With r2SCAN+rVV10, we obtain for the etch step (*O)SiF3 + NF3(g) → *ONF2 + SiF4(g) (NF3 breaking the last Si-O back bond; once the site has reacted with 2 HF) on a-SiO2 with F at an areal density of 4.1 × 10¹⁴ cm⁻² (scission of the 1.60 Å bond at the Si with starting bonds Si-F 1.56, 1.57, 1.57 Å and Si-O 1.60 Å, in-plane cell area 1.45 nm²) (remark: one edge is a state of the slab's back; one patch of a glass that a learned potential made; one site of one small amorphous model; the surface is metastable, as it has a lower form) an energy of the highest occupied state of the initial slab, referenced to vacuum of -8.70 eV, an E_LUMO − E_vac of the slab before reaction of -2.14 eV, an E_HOMO − E_vac of the slab (after the step, any gaseous product desorbed) of -8.80 eV and a lowest unoccupied eigenvalue of the reacted slab, referenced to the vacuum level, with no gas-phase products present of -2.74 eV.